* amorphous InGaZnO4 generated with a cooling rate of 3 K/ps, Ga atom (neighbours O at 1.80, 1.84 and 1.93 Å; H at 1.65 Å; nearest metal Zn at 3.05 Å; 1.65 Å from the defect) at an O vacancy holding one H (charge +1; as H on metal; the missing O was bonded to 1 In, 1 Ga and 2 Zn; nearest metals Ga at 1.9 Å, Zn at 2.1 Å, Zn at 2.5 Å, In at 2.6 Å and Ga at 3.5 Å): LAK on r2SCAN geometries (remark: such values missed their lab check; a learned potential made the glass) quadrupole coupling C_Q of ⁷¹Ga -16.0 MHz, field-gradient asymmetry η 0.18